Q: What does ωB97M-V/SMD//B3LYP-D4 with no outer waters give for [Sc(HO$_2$)$_2$(H$_2$O)$_4$]+ in aqueous media (distorted dodecahedral, singlet, ligand bound by 2 O and 2 OH, protonated at coordinated O ×2; ligand, in any protonation state: peroxide)?
A: The lowest Wiberg bond order from Sc to the ligand's O is 0.55, the highest Wiberg bond order from Sc to the ligand's O is 0.56, the lowest Wiberg bond order from Sc to the ligand's OH is 0.26, the highest Wiberg bond order from Sc to the ligand's OH is 0.27, the minimum Sc–water Wiberg bond order is 0.28 and the maximum Sc–OH₂ Wiberg bond index is 0.29.